Computed values

r2SCAN+rVV10 gives the etch step (*Ge)(*GeH)2GeF + HF(g) → (*GeH)2GeF2 + *GeH (HF breaking the Ge-Ge back bond) on H-terminated Ge(110) (one H per surface Ge atom) (supercell cross-section 1.36 nm²) (remark: so low a frequency is only rough) a lower bound on the wavenumber of the unstable (imaginary) mode at the TS of 148 1/cm.

r2SCAN+rVV10 gives the reaction GaMe3 → GaMe2* + Me* (dissociative adsorption) on bare ZrO2(-111) in the monoclinic phase (slab area 1.33 nm² per cell) (remark: the saddle may be that of another motion; so low a frequency is only rough) a lower bound on the magnitude of the unstable-mode frequency at the transition state of 36 1/cm.